Formula, Symmetry, System, Method, Remark, Result
Ba6Au2Al, Fmmm, -, DFT (PBEsol), -, density of states N(E) averaged over approximately E_F ± 0.4 eV 0.881 states/eV per atom
tetragonal Mg8LaZn4, I4/mmm, -, DFT (PBEsol), doubtful, density of states N(E) averaged over approximately E_F ± 0.4 eV 0.361 states/eV per atom
tetragonal Ta5NbSi4, P4/m, -, DFT (PBEsol), -, density of states N(E) averaged over approximately E_F ± 0.4 eV 0.543 states/eV per atom; Voigt–Reuss–Hill shear modulus 121.2 GPa; E_Hill 307.3 GPa; maximum zone-centre vibrational frequency of the computational cell 473.2 cm^-1; mixing enthalpy with respect to P4/mbm Nb3Si2 and P4/mbm Ta3Si2 7.202 meV atom⁻¹; Poisson's ratio (Voigt–Reuss–Hill average) 0.268
orthorhombic Ba2AgO3, Immm, -, rVV10, -, density of states N(E) averaged over approximately E_F ± 0.4 eV 0.120 states/eV per atom
monoclinic Al2B6P2Sb5As, Cm, -, optPBE-vdW, -, density of states N(E) averaged over approximately E_F ± 0.4 eV 0.114 states/eV per atom
cubic YRu4P12, Im-3, -, TPSS, -, density of states N(E) averaged over approximately E_F ± 0.4 eV 0.177 states/eV per atom
tetragonal Ti4MoRu3, P4/mmm, "neutral Va(Mo) center, supercell of 32 atoms", DFT (PBEsol), -, density of states N(E) averaged over approximately E_F ± 0.4 eV 0.552 states/eV per atom
Ni4Cu5, I4/mmm, -, r2SCAN meta-GGA, -, density of states N(E) averaged over approximately E_F ± 0.4 eV 0.767 states/eV per atom; spin polarization around the Fermi energy -51.72 %; largest local spin magnetic moment μ_spin 0.515 μB
Cu2Al3, P-3m1, "Pb substituting for Cu, 1 in 12", PBEsol+D3(BJ), -, density of states N(E) averaged over approximately E_F ± 0.4 eV 0.296 states/eV per atom
orthorhombic TaV2Si6, C222, "neutral Va(V) center, supercell of 36 atoms", r2SCAN+SOC, -, density of states N(E) averaged over approximately E_F ± 0.4 eV 0.357 states/eV per atom
rhombohedral BaBiO3, R-3, "Cd(Bi) center (site 2 of 2), 1/6 substitution", DFT (PBEsol), -, density of states N(E) averaged over approximately E_F ± 0.4 eV 0.088 states/eV per atom
ZrTiAu6, C2/m, "neutral Zr vacancy, 32-atom cell", r2SCAN meta-GGA, -, density of states N(E) averaged over approximately E_F ± 0.4 eV 0.607 states/eV per atom
Y5PdCu4, P4/mmm, "neutral Y vacancy (site 3 of 3), 40-atom cell", r2SCAN meta-GGA, -, density of states N(E) averaged over approximately E_F ± 0.4 eV 0.645 states/eV per atom
monoclinic Ag2In6Sn, Cm, "neutral C(i) center, supercell of 27 atoms", r2SCAN meta-GGA, -, density of states N(E) averaged over approximately E_F ± 0.4 eV 0.387 states/eV per atom
monoclinic SnGe2Si4C3, Cm, -, r2SCAN meta-GGA, -, density of states N(E) averaged over approximately E_F ± 0.4 eV 0.136 states/eV per atom
tetragonal VCuAl, I4mm, -, DFT (PBEsol), -, density of states N(E) averaged over approximately E_F ± 0.4 eV 0.552 states/eV per atom
monoclinic W5Al, C2/m, -, r2SCAN meta-GGA, -, density of states N(E) averaged over approximately E_F ± 0.4 eV 0.495 states/eV per atom; Voigt–Reuss–Hill shear modulus 130.4 GPa; E_Hill 336.9 GPa; Poisson's ratio (Voigt–Reuss–Hill average) 0.292; longitudinal acoustic velocity (polycrystalline average) 5.157 km s⁻¹; transverse acoustic velocity v_T in polycrystalline form 2.797 km s⁻¹
trigonal Pt3S2Se2Te2, P3m1, -, rVV10, -, density of states N(E) averaged over approximately E_F ± 0.4 eV 0.362 states/eV per atom
tetragonal BaPt2Ga2, I4/mmm, -, DFT (PBEsol), -, density of states N(E) averaged over approximately E_F ± 0.4 eV 0.554 states/eV per atom
InSnAu4Sb2Bi4, Pm, -, HSEsol, doubtful: this method may have relaxed the cell to another structure than the given one, density of states N(E) averaged over approximately E_F ± 0.4 eV 0.334 states/eV per atom
Sc6Ga2O, Fm-3m, "neutral Sc vacancy, 36-atom cell", r2SCAN+D3(BJ), -, density of states N(E) averaged over approximately E_F ± 0.4 eV 0.923 states/eV per atom
YOs3B2, P6/mmm, "neutral Os-on-Y antisite, 36-atom cell", BEEF-vdW, -, density of states N(E) averaged over approximately E_F ± 0.4 eV 0.569 states/eV per atom
tetragonal MgScCo4B4, P4/mmm, -, DFT (PBEsol), -, density of states N(E) averaged over approximately E_F ± 0.4 eV 0.431 states/eV per atom
orthorhombic Pt2Al, Pnma, "Sn(Pt) center (site 1 of 2), 1/16 substitution", r2SCAN-L, -, density of states N(E) averaged over approximately E_F ± 0.4 eV 0.301 states/eV per atom
tetragonal NbCrNi14, P4/mmm, "neutral Nb(Ni) center (site 5 of 5), supercell of 32 atoms", r2SCAN meta-GGA, -, density of states N(E) averaged over approximately E_F ± 0.4 eV 1.061 states/eV per atom; spin polarization around the Fermi energy -26.15 %; largest local spin magnetic moment μ_spin 2.632 μB
tetragonal Sc12TiIn3, P4/mmm, -, r2SCAN+SOC, -, density of states N(E) averaged over approximately E_F ± 0.4 eV 1.357 states/eV per atom
monoclinic IrGe4, C2/c, -, DFT (PBEsol), -, density of states N(E) averaged over approximately E_F ± 0.4 eV 0.333 states/eV per atom
rhombohedral SrRuIr2Ga4, R-3m, -, BEEF-vdW, -, density of states N(E) averaged over approximately E_F ± 0.4 eV 0.406 states/eV per atom
tetragonal MnCoZn2, P4mm, -, DFT (PBEsol), doubtful: it relaxed to a cell whose proportions differ from the given one's by over 8%, density of states N(E) averaged over approximately E_F ± 0.4 eV 0.575 states/eV per atom; largest local spin magnetic moment μ_spin 1.948 μB
Pd12AgSn3, P4/mmm, "neutral B interstitial, 32-atom cell", r2SCAN meta-GGA, doubtful, density of states N(E) averaged over approximately E_F ± 0.4 eV 0.488 states/eV per atom
rhombohedral Ba2Pd6SiP, R-3m, "neutral Va(Ba) center, supercell of 30 atoms", r2SCAN+SOC, -, density of states N(E) averaged over approximately E_F ± 0.4 eV 0.317 states/eV per atom
orthorhombic Mg8AuAl2, Immm, -, OFR2, -, density of states N(E) averaged over approximately E_F ± 0.4 eV 0.338 states/eV per atom